Calculated properties

We ran r²SCAN on orthorhombic La6PtAu5 (Immm, orthorhombic) and found that its mean La Bader volume is 22.3 Å^3, its mean Pt Bader volume is 30.9 Å^3 and its mean Au Bader volume is 30.3 Å^3.
We ran r²SCAN on Sr3Pd4Ge4 (Immm) and found that its mean Sr Bader volume is 18.9 Å^3, its mean Pd Bader volume is 23.9 Å^3 and its mean Ge Bader volume is 22.5 Å^3.